DFT results

crystal	symmetry	functional	result
TbCr3(BO3)4	R32	r2SCAN+U	V/N 9.7 Å³/atom
SrAcVO4	I4mm	r2SCAN+U	Bader volume averaged over Sr sites 16.3 Å^3; Bader volume averaged over Ac sites 20.8 Å^3; Bader volume averaged over V sites 7.7 Å^3; Bader volume averaged over O sites 13.5 Å^3
Ca2 Se6 Tl2 U1	C2/m	r2SCAN+rVV10 shifted to the HSE06 gap	long-wavelength limit of the optical refractive index n∞ 2.58; electronic contribution to the dielectric constant 6.66; n(589 nm) 2.92; static electronic birefringence 0.148; birefringence (λ = 589 nm) 0.234; photon energy at which the direct absorption coefficient reaches 1 μm⁻¹ 2.36 eV
Mg2Ni2Sn	Immm	r2SCAN meta-GGA	D(EF) with spin-orbit interaction 0.42 per eV per atom
YMnPdSi2	I-4m2	r2SCAN meta-GGA	V/N 17.0 Å³/atom
Cu3Ga	I4/mmm	r2SCAN meta-GGA	11 component of the elastic stiffness tensor in Voigt notation 171 GPa; 12 component of the elastic stiffness tensor in Voigt notation 133 GPa; 13 component of the elastic stiffness tensor in Voigt notation 142 GPa; 33 component of the elastic stiffness tensor in Voigt notation 165 GPa; 44 component of the elastic stiffness tensor in Voigt notation 79.3 GPa; 66 component of the elastic stiffness tensor in Voigt notation 82.3 GPa
Ag1 O8 S2 Sn1	R-3	r2SCAN meta-GGA	EFG Vzz (Ag) 0.83 ×10²¹ V/m²; EFG asymmetry (Ag) 0.00; EFG Vzz (Sn) -1.77 ×10²¹ V/m²; EFG asymmetry (Sn) 0.00; EFG Vzz (S) -3.09 ×10²¹ V/m²; EFG asymmetry (S) 0.00
Cl2 H1 N3 Sr6	P-3m1	r2SCAN shifted to the HSE06 gap	photon energy at which the direct absorption coefficient reaches 1 μm⁻¹ 2.93 eV; calculated energy difference ΔE (absorption onset minus band gap) 0.03 eV; photon energy at which the direct absorption coefficient reaches 10 μm⁻¹ 3.45 eV; α at 589 nm (direct transitions only) 0.00 per μm; ideal solar cell efficiency for a 0.5 μm thick absorber with direct absorption only 5.5 %
Ba3 Ge4 In2 Zn2	P-3m1	r2SCAN meta-GGA	absolute value of eQV_zz/h at the indium nucleus 92.3 MHz; highest nuclear quadrupole resonance frequency of indium 15.4 MHz
I-type YbIr2Si2	-	r2SCAN meta-GGA	mean atoms-in-molecules (AIM) charge on Yb 1.53 e; mean atoms-in-molecules (AIM) charge on Ir -1.61 e; mean atoms-in-molecules (AIM) charge on Si 0.84 e
Bi2 Ge1 La7 N2	I4/mmm	r2SCAN+rVV10	position of the reflectivity dip 720 nm; reflectance at the local minimum of the reflection spectrum 33 %
ZrTi2As	Cmcm	r2SCAN meta-GGA	resistivity–mean free path product along the worst axis 33.5 ×10⁻¹⁶ Ω m²